Simulation summary

the aqueous cleavage of the Si-H bond of Si(OH)3-H by HF2⁻ with NH4⁺, 3 further explicit waters, etchant at 1 mol/L, its parts already together, associative path; r2SCAN-D4/SMD//B3LYP-D4 (remark: this method missed its lab check); Gibbs energy of the reactant complex relative to the separated reactants (25 °C) -0.7 kJ/mol; Gibbs energy of the first transition state relative to the separated reactants (Si-F forms, 25 °C) 47.7 kJ/mol; Gibbs energy of the intermediate relative to the separated reactants (adduct, 25 °C) 22.2 kJ/mol; Gibbs energy of the second transition state relative to the separated reactants (Si-H breaks and H transfer, 25 °C) 41.0 kJ/mol; Gibbs energy of the product complex relative to the separated reactants (25 °C) -92.2 kJ/mol
Si (silicon), vanadium interstitial paired with a substitutional gold atom, total spin moment of 1 μB in the +1 charge state and 2 μB in the 0 charge state; HSE06 (remark: may be a broken-symmetry spin state; from an extrapolated curve; such barriers missed their lab check, and real ones can be far lower); classical capture barrier from the configuration-coordinate curves (hole capture at charge 0) 0.12 eV
LiF(100) facet, ligand transfer F* + Ga(CH3)3 → CH3* + GaF(CH3)2, which hands CH3 to a top Li atom (originally bonded to 5 F), in-plane supercell area: 1.18 nm2; r2SCAN+rVV10 (remark: this method missed its lab check on barriers; no saddle was found; the ligand ends on another atom); activation barrier (from the adsorbed state) 3.03 eV
pristine Cu(100), ordered monolayer of the carboxylic acid C13H23F3O2 (R-COOH → RCOO* + ½ H2, R = 12,12,12-trifluorododecyl), 3.94 × 10¹⁴ molecules/cm², 1 per cell; rev-vdW-DF2 (remark: not checked against measurements); reaction energy per molecule (from the uncoated surface and the gas, negative if favourable) -1.91 eV; reaction energy per area (from the uncoated surface and the gas, negative if favourable) -7.5 eV/nm²; work function of the uncoated surface 4.82 eV
hydrogen-terminated Si$_{0.5}$Ge$_{0.5}$ (100)-(2×1) with singly capped dimer atoms, modified by adding 2.4 × 10¹⁴ cm⁻² of HCl, recoil ejection of H from the surface, H atom 1.84 Å below the topmost atom, with 1 H-Ge bond to the surface, recoil along the outward surface normal, 1.22 nm² cell, 0 K; r2SCAN molecular dynamics (remark: not checked against measurements); outward kinetic energy left to the H once it has escaped (estimated after a recoil of 3.322 eV) 0.09 eV; outward kinetic energy left to the H once it has escaped (estimated after a recoil of 4.742 eV) 1.53 eV
amorphous phase of In-Ga-Zn-O with 2:1:3 cation stoichiometry, O atom (bonded to 1 Ga and 3 Zn; to 4 Zn without the defect; 1.74 Å from the defect) at an O vacancy (charge +2; the missing O was bonded to 2 Ga and 1 Zn; nearest metals Ga at 1.4 Å, Zn at 2.2 Å, Ga at 2.5 Å, Zn at 2.7 Å and Zn at 2.8 Å); HSE06 on r2SCAN geometries (remark: such values missed their lab check; a learned potential made the glass; includes a lasting rearrangement of the glass); quadrupole coupling C_Q of ¹⁷O 5.04 MHz
bare Pd(111), Ru atom (bonded to 4 O) of intact adsorbed RuO4, coverage 0.95 per nm²; r2SCAN on r2SCAN+rVV10 geometries; Bader charge of Ru (ground state) 1.95 e; Bader charge of Ru (with the core hole, counting its charge) 1.45 e; adsorbate's gain of Bader electrons with the core hole (which overstates the charge transfer) 1.14
β-Si3N4(0001) with 6.0 NH2 and 6.0 NH per nm², then modified (NH2 replaced by Br: 0.7 per nm²), recoil ejection of Br from the surface, Br atom 0.28 Å below the topmost atom, with 1 Br-Si bond to the surface, recoil along the outward surface normal, 1.50 nm² cell, 0 K; r²SCAN (remark: not checked against measurements); frozen-atom removal energy (to take neutral Br far away with every atom frozen) 4.36 eV
GaN (hexagonal, P63mc) with 6.25% Sn occupancy on the N site (2.7×10²¹ cm⁻³), neutral dopants in a periodic supercell, undoped r2SCAN lattice parameters, without SOC; TASK on r2SCAN geometries (remark: not checked against measurements); share of the conduction band edge on Sn 0.6 %; spin splitting of the conduction band edge (minority minus majority) 0.016 eV
α-quartz germanium dioxide (No. 152), hydrogen–fluorine defect pair ($\mathrm{H_{i}}$–$\mathrm{F_{O}}$), charge 0, atom: O with 2 Ge at 1.76 to 1.79 Å, 2.6 Å from the defect; r²SCAN; Bader charge of O (ground state) -1.25 e; change in the Bader charge of O (from the perfect crystal) 0.01 e
substitutional N on an O site near the amorphous SiO$_{2}$/amorphous InGaZnO$_{4}$ interface, z = 1.3 Å into amorphous InGaZnO$_{4}$, with z = 0 at interface 1; HISS (remark: one site in one model; shallow levels aren't counted; includes a wider rearrangement of the stack; a more oxidized form may be more stable); stable charge with the Fermi level at the VBM of amorphous InGaZnO4 5 e; stable charge with the Fermi level at the CBM of amorphous InGaZnO4 -1 e
(2×2)-O/Ir(111), 0.25 ML in fcc hollow sites, band of the bend of CH bonded to two C and Pt (mixed with the C-C stretch of CH bonded to two C and Pt; the 3rd highest in wavenumber of 6 such; one mode per cell) at the reacting site after the step Pt(MeCp)Me3 → C9H15Pt* + H* (Pt(MeCp)Me3 dissociates at a C-H bond of the ring's methyl), slab model with a cell area of 1.0 nm²; PBEsol (remark: such values missed their lab check in r2SCAN+rVV10; the product may have lower forms); harmonic wavenumber 1056 cm-1
bare Pt(111), O atom (bonded to 3 Pt of the surface) of adsorbed atomic O, coverage 0.94 per nm²; PBEsol ΔSCF on r2SCAN+rVV10 geometries (remark: not checked against measurements); core-level O 1s binding-energy shift (relative to O bonded to 2 H in gaseous H2O, after adding the adsorbate-free surface's work function) -3.78 eV
gas-phase dissociative electron attachment e⁻ + MgPhCl → MgPh + Cl⁻; CCSD(T)//ωB97X-D3(BJ) (remark: not checked against measurements); thermochemical threshold energy at 0 K 1.35 eV
Si$_{2}$Cl$_{6}$(ads) → SiCl$_{2}$SiCl$_{3}$(ads) + Cl(ads) on TiSi$_{2}$(111) (C54 phase, Si termination, F precoverage 13.2 nm⁻²), periodic surface cell of 1.36 square nanometres; harmonic transition-state theory on optB88-vdW//rev-vdW-DF2 (remark: the same calculation in rev-vdW-DF2 missed its lab check on clean surfaces' barriers; the surface itself rearranges; the layer rearranges into a lower form than its reference; the layer has a lower arrangement that the search missed; counts from the reactant's rearranged layer; the top may be too high, as its layer is in a higher form than the reactant's; the search may have missed a lower arrangement of the layer; may include a further rebuilding of the surface; the layer is metastable; the barrier may be too low, as DFT didn't follow the whole path; may be too fast, as any rise to the separated fragments isn't counted); log10 of the forward rate constant in s⁻¹ (200 °C) 0.2; log10 of the forward rate constant in s⁻¹ (300 °C) 2.4; log10 of the forward rate constant in s⁻¹ (400 °C) 4.1
outward diffusion of B at the ferromagnetic Ni(111) surface, 2.1 B atoms/nm², from its most stable site up to 2.15 Å deep to that on the surface; RPBE on rescaled rev-vdW-DF2 geometries (remark: not checked against measurements); overall barrier (without zero-point energy) 1.45 eV